According to r2SCAN+rVV10, a short-circuited Ir(111)/Hf₀.₅Zr₀.₅O₂(111)/Ir(111) capacitor with the film in the ferroelectric Pca2_1 phase (6 cation planes thick, ordered alloy, fcc Ir strained to fit the film, abrupt single-domain model, polarization counted from cubic fluorite, polarized from bottom to top, with one O vacancy just above cation plane 5 from the bottom (by its place in the cubic fluorite), on a site that is fourfold in the bulk, one per 45 Å², neutral cell) (remark: not checked against measurements) has a distance from the emptied site to the nearest Zr (after relaxation) of 2.39 Å, a distance from the emptied site to the nearest O (after relaxation) of 2.24 Å and a distance from the emptied site to the nearest Hf (after relaxation) of 2.29 Å.